Computed values

Formula	Space group	Case	Functional	Ionization potential (IP) [eV]
InSc2N3	Immm, no. 71	(0 0 1) slab, 9.6 Å thick	PBEsol	3.79